Simulation summary

Formula & Symmetry & System & Functional & Remark & Q_Bader(Cd), q = +2 [e] & Q_Bader(Cd), q = +1 [e] & Q_Bader(Cd), q = -1 [e] \\
\hline
BN & F-43m & Cd on B's site & r2SCAN & this charge state isn't settled & 1.23 & 1.19 & 1.07 \\